First-principles data

Calculations on K3VSe4 (I-43m) with r2SCAN meta-GGA yield a formation energy per atom of -1.22 eV/atom. With r2SCAN meta-GGA, we obtain for hexagonal MoSiZr (P-62m, No. 189) a formation energy per atom of -0.67 eV/atom. Calculations on CaZnSi2 (Cmcm) with r2SCAN meta-GGA yield a formation energy per atom of -0.35 eV/atom. Calculations on monoclinic MgP4SrZn4 (C2/m, No. 12) with DFT (PBEsol) yield a formation energy per atom of -0.53 eV/atom. Calculations on CaLaRu4Be4 (P4/mmm) with r2SCAN+rVV10 yield a formation energy per atom of -0.04 eV/atom. As measured, Bi2O3 (P21/c) has a formation enthalpy of -573.9 kJ/mol. With r2SCAN meta-GGA, we obtain for trigonal Bi2O3 (P-3m1, No. 164) a formation energy per atom of -1.06 eV/atom. With r2SCAN+D4, we obtain for LiNb2Se4 (Pnnm) a formation energy per atom of -1.17 eV/atom. Calculations on ScHfBTe (P63mc) with r2SCAN meta-GGA yield a formation energy per atom of -0.84 eV/atom. With r2SCAN+rVV10, we obtain for CsSeCN (P4mm) a formation energy per atom of -0.43 eV/atom. With r2SCAN meta-GGA, we obtain for hexagonal Au5Ge5LiMg4 (P63mc, No. 186) a formation energy per atom of -0.33 eV/atom. With r2SCAN meta-GGA, we obtain for Rb2ScInO4 (I-4) a formation energy per atom of -2.29 eV/atom. With r2SCAN meta-GGA, we obtain for LiTcAl2 (Fm-3m) a formation energy per atom of -0.28 eV/atom. Calculations on trigonal P2SrZn2 (P-3m1, No. 164) with r2SCAN meta-GGA yield a formation energy per atom of -0.84 eV/atom. With r2SCAN meta-GGA, we obtain for ZnHf(BO3)2 (R-3) a formation energy per atom of -2.75 eV/atom. With vdW-DF-cx, we obtain for orthorhombic BiK (Imma, No. 74) a formation energy per atom of -0.37 eV/atom. Calculations on cubic CaH6Pt (F-43m, No. 216) with r2SCAN+rVV10 yield a formation energy per atom of -0.47 eV/atom. With r2SCAN+D4, we obtain for trigonal ordered MoBTe0.5Se2.5 (P3m1, No. 156) a formation energy per atom of -0.44 eV/atom. Calculations on Sc2B2N (R-3m) with r2SCAN meta-GGA yield a formation energy per atom of -1.39 eV/atom. With r2SCAN meta-GGA, we obtain for monoclinic Ni2P2ScV (P21/m, No. 11) a formation energy per atom of -1.02 eV/atom. With r2SCAN meta-GGA, we obtain for orthorhombic HfPtSi (Pnma, No. 62) a formation energy per atom of -1.16 eV/atom. Calculations on monoclinic F4OSb2 (Cm, No. 8) with r2SCAN+D3 yield a formation energy per atom of -2.23 eV/atom. With r2SCAN meta-GGA, we obtain for Li5Sr4Mg11P4 (P4/nmm) a formation energy per atom of -0.55 eV/atom. Calculations on Cs2TlAsI6 (R-3) with r2SCAN+rVV10 yield a formation energy per atom of -0.95 eV/atom. With r2SCAN+rVV10, we obtain for monoclinic BeF5Ga (C2/c, No. 15) a formation energy per atom of -3.18 eV/atom.